First-principles data

Pd<sub>5</sub>Hg<sub>8</sub>Te<sub>2</sub> (P-4m2, #115) was studied in HSE, where its calculated band gap equals 0.00 eV.

MnFeAl<sub>2</sub>Rh<sub>4</sub>O<sub>12</sub> (P-6m2, #187) was studied in r²SCAN+U, where its density equals 6.20 g/cm³.

Within r²SCAN+U+rVV10, AgCrF<sub>7</sub> (P2<sub>1</sub>/m, #11) is found to have a density of 3.88 g/cm³.

HfFe4Si2 (Pnnm) was studied in r²SCAN (remark: the magnetic order is undecided), where its largest atomic moment equals 2.34 μB, its magnetisation equals 0.00 T, its size of the spin polarisation at Fermi level equals 0.00 % and its lead of parallel spins over the best other order equals -2 meV per magnetic atom.

Within HSE, La2Tc3O9 (C2/c) is found to have a largest atomic moment of 1.61 μB, a magnetisation of 0.00 T and a lead of parallel spins over the best other order of -290 meV per magnetic atom.

Within HSE06, with r²SCAN's spin-orbit correction, CuMg2InTe4 (I-42m) (light: 638, lifetime: 1, gap: HSE06, bands: semilocal) is found to have a calculated band gap in the cell of 1.58 eV.

Within r²SCAN, HfTi<sub>2</sub>N<sub>4</sub> (P4<sub>1</sub>22, #91) is found to have a volume of 11.7 Å³/atom.

NiZnP<sub>2</sub> (P-3m1, #164) was studied in r²SCAN, where its bulk modulus equals 122 GPa.